Formula; Functional; Remark; Result
(Al2O3)0.504(SiO2)0.241(BaO)0.18(SrO)0.075 glass; r²SCAN+rVV10; a learned potential made the glass; "cv (harmonic, 100 K) 0.225 J/(g K); cv (harmonic, 150 K) 0.350 J/(g K); cv (harmonic, 200 K) 0.456 J/(g K); cv (harmonic, 250 K) 0.543 J/(g K); cv (harmonic, 300 K) 0.613 J/(g K); cv (harmonic, 400 K) 0.711 J/(g K)"
amorphous Sb14Te86; r²SCAN+rVV10; a learned potential made the glass; "cv (harmonic, 100 K) 0.169 J/(g K); cv (harmonic, 150 K) 0.183 J/(g K); cv (harmonic, 200 K) 0.189 J/(g K); cv (harmonic, 250 K) 0.191 J/(g K); cv (harmonic, 300 K) 0.193 J/(g K); cv (harmonic, 400 K) 0.194 J/(g K)"
(ZnO)0.698(GeO2)0.26(In2O3)0.042 glass; r²SCAN+rVV10; a learned potential made the glass; "cv (harmonic, 100 K) 0.227 J/(g K); cv (harmonic, 150 K) 0.320 J/(g K); cv (harmonic, 200 K) 0.390 J/(g K); cv (harmonic, 250 K) 0.442 J/(g K); cv (harmonic, 300 K) 0.480 J/(g K); cv (harmonic, 400 K) 0.530 J/(g K)"
Si62N38 glass (at.%, density 2.332 g/cm³); r²SCAN+rVV10; a learned potential made the glass; "cv (harmonic, 100 K) 0.221 J/(g K); cv (harmonic, 150 K) 0.388 J/(g K); cv (harmonic, 200 K) 0.527 J/(g K); cv (harmonic, 250 K) 0.638 J/(g K); cv (harmonic, 300 K) 0.725 J/(g K); cv (harmonic, 400 K) 0.845 J/(g K)"
Si0.6B0.22Al0.18O0.881N0.612 glass; r²SCAN+rVV10; a learned potential made the glass; "cv (harmonic, 500 K) 1.02 J/(g K); cv (harmonic, 600 K) 1.09 J/(g K)"
(TiO2)0.88(PbO)0.12 glass; r²SCAN+rVV10; a learned potential made the glass; "cv (harmonic, 500 K) 0.652 J/(g K); cv (harmonic, 600 K) 0.675 J/(g K)"
(SiO2)0.503(MgO)0.24(Al2O3)0.093(ZrO2)0.164 glass; r²SCAN+rVV10; a learned potential made the glass; "cv (harmonic, 100 K) 0.242 J/(g K); cv (harmonic, 150 K) 0.389 J/(g K); cv (harmonic, 200 K) 0.511 J/(g K); cv (harmonic, 250 K) 0.609 J/(g K); cv (harmonic, 300 K) 0.687 J/(g K); cv (harmonic, 400 K) 0.799 J/(g K)"
non-crystalline Fe73Ta12B15 (at.%); r²SCAN; a learned potential made the glass; "cv (harmonic, 100 K) 0.189 J/(g K); cv (harmonic, 150 K) 0.259 J/(g K); cv (harmonic, 200 K) 0.299 J/(g K); cv (harmonic, 250 K) 0.324 J/(g K); cv (harmonic, 300 K) 0.339 J/(g K); cv (harmonic, 400 K) 0.357 J/(g K)"
As40Te33Se27 glass (at.%); r²SCAN+rVV10; a learned potential made the glass; "cv (harmonic, 100 K) 0.200 J/(g K); cv (harmonic, 150 K) 0.231 J/(g K); cv (harmonic, 200 K) 0.245 J/(g K); cv (harmonic, 250 K) 0.252 J/(g K); cv (harmonic, 300 K) 0.257 J/(g K); cv (harmonic, 400 K) 0.261 J/(g K)"
amorphous Ge23Se47Te30; r²SCAN+rVV10; a learned potential made the glass; "cv (harmonic, 100 K) 0.195 J/(g K); cv (harmonic, 150 K) 0.229 J/(g K); cv (harmonic, 200 K) 0.245 J/(g K); cv (harmonic, 250 K) 0.253 J/(g K); cv (harmonic, 300 K) 0.258 J/(g K); cv (harmonic, 400 K) 0.264 J/(g K)"
(GeO2)0.919(Al2O3)0.054(La2O3)0.027 glass; r²SCAN+rVV10; a learned potential made the glass; "cv (harmonic, 100 K) 0.218 J/(g K); cv (harmonic, 150 K) 0.316 J/(g K); cv (harmonic, 200 K) 0.392 J/(g K); cv (harmonic, 250 K) 0.453 J/(g K); cv (harmonic, 300 K) 0.501 J/(g K); cv (harmonic, 400 K) 0.569 J/(g K)"
non-crystalline Co78Nb15B7 (at.%); r²SCAN; a learned potential made the glass; "cv (harmonic, 500 K) 0.396 J/(g K); cv (harmonic, 600 K) 0.401 J/(g K)"
non-crystalline Zr67W21Si12 (at.%); r²SCAN; a learned potential made the glass; "cv (harmonic, 100 K) 0.164 J/(g K); cv (harmonic, 150 K) 0.199 J/(g K); cv (harmonic, 200 K) 0.215 J/(g K); cv (harmonic, 250 K) 0.224 J/(g K); cv (harmonic, 300 K) 0.229 J/(g K); cv (harmonic, 400 K) 0.234 J/(g K)"
C48H27Si25 glass (density 2.115 g/cm³); r²SCAN+rVV10; a learned potential made the glass; "cv (harmonic, 100 K) 0.190 J/(g K); cv (harmonic, 150 K) 0.367 J/(g K); cv (harmonic, 200 K) 0.544 J/(g K); cv (harmonic, 250 K) 0.710 J/(g K); cv (harmonic, 300 K) 0.858 J/(g K); cv (harmonic, 400 K) 1.09 J/(g K)"
amorphous Sn61Ge25In14 oxide; r²SCAN+rVV10; a learned potential made the glass; "cv (harmonic, 500 K) 0.470 J/(g K); cv (harmonic, 600 K) 0.487 J/(g K)"
As22Sb22Te32Se24 glass (at.%); r²SCAN+rVV10; a learned potential made the glass; "cv (harmonic, 500 K) 0.239 J/(g K); cv (harmonic, 600 K) 0.240 J/(g K)"
Ge7As7Sb23Te63 glass (at.%); r²SCAN+rVV10; a learned potential made the glass; "cv (harmonic, 100 K) 0.174 J/(g K); cv (harmonic, 150 K) 0.192 J/(g K); cv (harmonic, 200 K) 0.199 J/(g K); cv (harmonic, 250 K) 0.203 J/(g K); cv (harmonic, 300 K) 0.205 J/(g K); cv (harmonic, 400 K) 0.207 J/(g K)"
Ge28Sb19Te26Se27 glass (at.%); r²SCAN+rVV10; a learned potential made the glass; "cv (harmonic, 500 K) 0.251 J/(g K); cv (harmonic, 600 K) 0.252 J/(g K)"
Si90C10 glass (density 2.368 g/cm³); r²SCAN+rVV10; a learned potential made the glass; "cv (harmonic, 100 K) 0.277 J/(g K); cv (harmonic, 150 K) 0.447 J/(g K); cv (harmonic, 200 K) 0.576 J/(g K); cv (harmonic, 250 K) 0.667 J/(g K); cv (harmonic, 300 K) 0.731 J/(g K); cv (harmonic, 400 K) 0.809 J/(g K)"
amorphous La41Ti32Hf27 oxide; r²SCAN+rVV10; a learned potential made the glass; "cv (harmonic, 500 K) 0.422 J/(g K); cv (harmonic, 600 K) 0.434 J/(g K)"
Nb28.57O71.43 glass (at.%); r²SCAN+rVV10; "a learned potential made the glass; the cells have voids"; "cv (harmonic, 500 K) 0.578 J/(g K); cv (harmonic, 600 K) 0.599 J/(g K)"
(In2O3)0.235(SnO2)0.42(WO3)0.222(SiO2)0.123 glass; r²SCAN+rVV10; a learned potential made the glass; "cv (harmonic, 100 K) 0.161 J/(g K); cv (harmonic, 150 K) 0.233 J/(g K); cv (harmonic, 200 K) 0.289 J/(g K); cv (harmonic, 250 K) 0.332 J/(g K); cv (harmonic, 300 K) 0.364 J/(g K); cv (harmonic, 400 K) 0.407 J/(g K)"
amorphous Hf72Si19Zr9 oxynitride with 50% N; r²SCAN+rVV10; a learned potential made the glass; "cv (harmonic, 100 K) 0.117 J/(g K); cv (harmonic, 150 K) 0.172 J/(g K); cv (harmonic, 200 K) 0.218 J/(g K); cv (harmonic, 250 K) 0.253 J/(g K); cv (harmonic, 300 K) 0.281 J/(g K); cv (harmonic, 400 K) 0.317 J/(g K)"
(ZrO2)0.44(GeO2)0.37(HfO2)0.19 glass; r²SCAN+rVV10; a learned potential made the glass; "cv (harmonic, 500 K) 0.495 J/(g K); cv (harmonic, 600 K) 0.514 J/(g K)"
amorphous Zn75Sn25 oxide; r²SCAN+rVV10; a learned potential made the glass; "cv (harmonic, 500 K) 0.518 J/(g K); cv (harmonic, 600 K) 0.532 J/(g K)"
Si0.57Al0.43O1.53N0.17 glass; r²SCAN+rVV10; a learned potential made the glass; "cv (harmonic, 100 K) 0.241 J/(g K); cv (harmonic, 150 K) 0.401 J/(g K); cv (harmonic, 200 K) 0.540 J/(g K); cv (harmonic, 250 K) 0.656 J/(g K); cv (harmonic, 300 K) 0.752 J/(g K); cv (harmonic, 400 K) 0.893 J/(g K)"
amorphous Hf85Si10Al5 oxide; r²SCAN+rVV10; a learned potential made the glass; "cv (harmonic, 500 K) 0.348 J/(g K); cv (harmonic, 600 K) 0.361 J/(g K)"
(Al2O3)0.391(HfO2)0.377(SiO2)0.174(La2O3)0.058 glass; r²SCAN+rVV10; a learned potential made the glass; "cv (harmonic, 500 K) 0.555 J/(g K); cv (harmonic, 600 K) 0.581 J/(g K)"
amorphous Ta58Zr42 oxide; r²SCAN+rVV10; a learned potential made the glass; "cv (harmonic, 500 K) 0.403 J/(g K); cv (harmonic, 600 K) 0.417 J/(g K)"
amorphous As19Se47Te34; r²SCAN+rVV10; a learned potential made the glass; "cv (harmonic, 100 K) 0.202 J/(g K); cv (harmonic, 150 K) 0.230 J/(g K); cv (harmonic, 200 K) 0.243 J/(g K); cv (harmonic, 250 K) 0.250 J/(g K); cv (harmonic, 300 K) 0.254 J/(g K); cv (harmonic, 400 K) 0.258 J/(g K)"
(SnO2)0.507(Ga2O3)0.246(In2O3)0.246 glass; r²SCAN+rVV10; a learned potential made the glass; "cv (harmonic, 500 K) 0.465 J/(g K); cv (harmonic, 600 K) 0.481 J/(g K)"
(SnO2)0.438(In2O3)0.183(SiO2)0.272(HfO2)0.107 glass; r²SCAN+rVV10; a learned potential made the glass; "cv (harmonic, 100 K) 0.163 J/(g K); cv (harmonic, 150 K) 0.243 J/(g K); cv (harmonic, 200 K) 0.305 J/(g K); cv (harmonic, 250 K) 0.353 J/(g K); cv (harmonic, 300 K) 0.390 J/(g K); cv (harmonic, 400 K) 0.439 J/(g K)"